DFT results

* MnIrO4 in C2/m: HSE06+D3(BJ) (remark: doubtful) calculated electronic band gap 0.00 eV
* Li2HgSnS2Se2 in Fmm2: r2SCAN isotropic shear modulus μ (Hill approximation) 15.40 GPa, Young's modulus (Voigt–Reuss–Hill average) 40.59 GPa, Hill-averaged Poisson ratio 0.318, v_L (polycrystal) 3.499 km s⁻¹, polycrystalline transverse sound velocity 1.808 km s⁻¹
* TaNi7 in P-6m2: PBEsol lowest ω_opt(Γ) (< 0 if imaginary) 109.9 cm^-1
* W2Ta2C3 in C2/m: HSE06 enthalpy of formation -0.38 eV per atom
* LaLiCdAs2 in P3m1: vdW-DF2 enthalpy of formation -0.94 eV per atom
* Sb4Se3 in R-3m: vdW-DF-cx (remark: doubtful: it includes the strain energy of another functional's geometry) enthalpy of formation -0.21 eV per atom
* Co3Pt8 in C2/m: PBEsol electronic DOS in a window of about ±0.4 eV centered on the Fermi energy 1.149 states/eV per atom, spin polarisation near the Fermi level -37.62 %, maximum spin magnetic moment on a single atom 2.055 Bohr magnetons
* CaZnGe2O6 in R-3: WC enthalpy of formation -2.01 eV per atom
* VHfS4 in I-4: PET-OMat-S (machine-learned potential) isotropic shear modulus μ (Hill approximation) 6.52 GPa, Young's modulus (Voigt–Reuss–Hill average) 15.53 GPa, C11 16.27 GPa, C12 0.16 GPa, C13 6.35 GPa, C33 20.62 GPa
* W2SSe3 in P3m1: rev-vdW-DF2 isotropic shear modulus μ (Hill approximation) 39.52 GPa, Young's modulus (Voigt–Reuss–Hill average) 94.87 GPa, C11 204.3 GPa, C12 41.32 GPa, C13 11.29 GPa
* Sr4Hf3O10 in I4/mmm, +0.5% biaxial strain in the (110) plane: PBEsol volume 14.3 Å3/atom
* C4H8N2O2Se in P-1, uniaxially strained by +1.5% along [010]: rVV10 calculated min. direct gap 2.291 eV
* Ag3InAl2Se6 in I-4, under 6 GPa pressure: r2SCAN relative volume variation -8.418 %
* Cr3NbHf2N6 in P3m1, under 2.5 GPa pressure: SevenNet-0 (machine-learned potential) volume 10.1 Å3/atom
* CdGe2O2Cl2 in C2/m: r²SCAN+rVV10 enthalpy of formation -1.23 eV per atom
* Pb2SnSiP4 in I-4: LDA (remark: doubtful: it relaxed to a cell whose proportions differ from the given one's by over 8%) lowest ω_opt(Γ) (< 0 if imaginary) 36.47 cm^-1